Calculated properties

Formula, Symmetry, System, Method, Remark, Result
gas-phase reaction MoOCl4 + Si(CH3)(OSiH3)3 → MoO(CH3)Cl3 + SiCl(OSiH3)3, -, second reactant: a molecular model of a methyl; surface modeled: a low-k organosilicate, transition-state theory with Eckart tunneling on ωB97M-V//ωB97X-D3(BJ), not checked against measurements, "log10 of the rate constant in cm³ molecule⁻¹ s⁻¹ (100 °C, high-pressure limit) -39.2; log10 of the rate constant in cm³ molecule⁻¹ s⁻¹ (200 °C, high-pressure limit) -34.4; log10 of the rate constant in cm³ molecule⁻¹ s⁻¹ (300 °C, high-pressure limit) -31.3; log10 of the rate constant in cm³ molecule⁻¹ s⁻¹ (400 °C, high-pressure limit) -29.0"
gas-phase reaction SiCl3OC(CH3)(CHC(CH3)(O)) → CH3C(O)CHCCH2 + SiCl3OH, -, -, r2SCAN+rVV10//PBE0-D3(BJ), not checked against measurements, reaction enthalpy at 298 K 140.3 kJ/mol
gas-phase electron-impact dissociative ionization CH₂(SiH₃)₂ + e⁻ → SiH₃CHSiH₃⁺ (rearranged) + H + 2e⁻, -, "parent molecule: 1,3-disilapropane", CCSD(T)//ωB97X-D3(BJ), not checked against measurements, thermochemical threshold energy at 0 K 10.56 eV
Al3Sc, Pm-3m, "free-standing 0.61 nm thick (100) film, 3 atomic layers, both faces Al-terminated, with 6 F atoms/nm² adsorbed in an ordered layer on the top face", DFT (r2SCAN), not checked against measurements, "adsorption energy per F atom (against ½ F2, negative if bound, without zero-point energy) -4.51 eV"
Ca-Si co-doped wurtzite GaN with 8.33% Ca and 8.33% Si on the cation sites, -, "unstressed, disorder represented by a single Ga₄₀Ca₄Si₄N₄₈ quasirandom cell", r2SCAN+rVV10, -, effective coordination number of Ga 3.9; mean bond length of Ga 1.944 Å; effective coordination number of Ca 4.0; mean bond length of Ca 2.232 Å; effective coordination number of Si 3.9; mean bond length of Si 1.790 Å
amorphous SiO₂ with 4.1 OH/nm², -, "MoCl5 adsorbed on a full inhibitor layer of 1,3-diisopropylimidazol-2-ylidene (bound by IiPr + H* → C9H17N2*; 0.7 per nm²), 1.45 nm² supercell, gas pressure 10 Pa", transition-state theory on rev-vdW-DF2//r2SCAN+rVV10, not checked against measurements; one patch of a glass that a learned potential made; the slab has a lower form; with estimated vibrations, "log10 of the equilibrium fractional coverage by the intact molecule, ignoring reactions (400 °C) -0.4"
reaction RuH(CO)(g) + e⁻ → Ru(CO)⁺(g) + H⁻(g) + e⁻, -, -, r2SCAN-D4//ωB97X-D3(BJ), not checked against measurements, thermochemical threshold energy at 0 K 9.95 eV
"Mg-doped m-HfO₂ (P21/c), 3.12 cat% Mg, with 1.56% compensating O vacancies", -, "epitaxial constraint: polar phase (001), biaxial strain -1%, orientation of lowest energy for this phase, 1 SQS, Hf₃₁MgO₆₃", HSE06 on r2SCAN+rVV10 geometries, not checked against measurements, calculated band gap (counting any defect levels) 5.64 eV
"HfO₂, tetragonal, S.G. P42/nmc, 6.25% of cation sites occupied by Ti", -, "epitaxial constraint: polar phase (111), biaxial strain +1%, orientation of lowest energy for this phase, 1 SQS, Hf₃₀Ti₂O₆₄", r2SCAN+rVV10, "not checked against measurements; the tetragonal cell is distorted, and is tetragonal only on average", mean optical permittivity 4.81
the aqueous cleavage of the Ga-P bond of Ga(OH)2(H2O)-PH2 (a cluster model of GaP) by H3PO4, -, "3 further explicit waters, etchant at 1 mol/L, a path on which the metal first binds the new group", LC-ωPBE-D3(BJ)/SMD//B3LYP-D4, this method missed its lab check; includes the metal's uptake of water; the metal may hold too few waters, "Gibbs energy of the reactant complex relative to the separated reactants (25 °C) -19.6 kJ/mol; Gibbs energy of the first transition state relative to the separated reactants (Ga-O forms, 25 °C) 6.1 kJ/mol; Gibbs energy of the first intermediate relative to the separated reactants (with the bond whole and a new group other than water on the metal, 25 °C) -40.1 kJ/mol; Gibbs energy of the second transition state relative to the separated reactants (2 H transfers, 25 °C) 18.0 kJ/mol; Gibbs energy of the second intermediate relative to the separated reactants (with the bond whole and a new group other than water on the metal, 25 °C) -24.9 kJ/mol; Gibbs energy of the product complex relative to the separated reactants (25 °C) -41.1 kJ/mol"
"In-Ga-Zn oxide (amorphous, 1:1:4 metal atomic ratio)", -, "O atom (bonded to 1 Ga and 3 Zn at 1.87 to 2.04 Å), sample 1, generated by quenching, no defect introduced", HSE06 on r2SCAN geometries, "such values missed their lab check; a learned potential made the glass; the sign means little, as η is near 1", quadrupole coupling C_Q of ¹⁷O 1.65 MHz
"In-Ga-Zn oxide (amorphous, 1:3:2 metal atomic ratio)", -, "O atom (neighbours Ga at 1.88 Å (which has 4 O), Ga at 1.90 Å (4 O), Ga at 1.99 Å (5 O); 3.3 Å from the defect) at an O vacancy (charge +2; the missing O was bonded to 1 In, 1 Ga and 1 Zn; nearest metals Zn at 2.4 Å, In at 2.5 Å, Ga at 2.8 Å, Zn at 3.1 Å and Zn at 3.3 Å)", r2SCAN with half a core hole, such values missed their lab check; a learned potential made the glass, shift of the onset of the O K-edge absorption (relative to the same atom without the defect) 0.74 eV; shift of the centroid of the O K-edge absorption (relative to the same atom without the defect) 0.47 eV
the reaction Ru(EtCp)(dmpd)* → Ru(EtCp)* + dmpd* on Ru(0001) precovered with 5.0 O per nm², -, "1.59 nm² cell, dmpd: 2,4-dimethylpentadienyl", harmonic transition-state theory on optB88-vdW//rev-vdW-DF2, "the same calculation in rev-vdW-DF2 missed its lab check on clean surfaces' barriers; the barrier may be too high, as the path starts above the reactants' lowest state; the path may rise further; only an estimate, as no saddle converged; may be too fast, as any rise to the separated fragments isn't counted", "log10 of the forward rate constant in s⁻¹ (200 °C) -9.7; log10 of the forward rate constant in s⁻¹ (300 °C) -5.9; log10 of the forward rate constant in s⁻¹ (400 °C) -3.3; log10 of the reaction probability per collision from the gas (300 °C, if the layer doesn't block it) -8.5"
one In atom on free-standing pristine monolayer InSe, -, -, RPBE on r2SCAN+rVV10 geometries, the same calculation in r2SCAN+rVV10 missed its lab check; may not be converged, "binding energy (at its deepest site, against the free atom, positive if bound) 0.75 eV; energy relative to the free atom (at the transition state for passing through) 1.37 eV"
amorphous HfO₂ with 6.7 OH/nm², -, "bis(ethylcyclopentadienyl)ruthenium adsorbed on a full inhibitor layer of acetylacetone (enol) (bound by Hacac + OH* → C5H7O2* + H2O; 3.3 per nm²), less one molecule per cell,, 1.19 nm² supercell, gas pressure 10 Pa", transition-state theory on r2SCAN+rVV10, not checked against measurements; crowded by its periodic images; one patch of a glass that a learned potential made; with estimated vibrations, "log10 of the equilibrium fractional coverage by the intact molecule, ignoring reactions (250 °C) -7.5"
the gas-phase ligand exchange In(CH3)3 + Zn(C2H5)2 → In(C2H5)(CH3)2 + Zn(C2H5)(CH3), -, -, CCSD(T)//ωB97X-D3(BJ), not checked against measurements, reaction enthalpy at 298 K -4.6 kJ/mol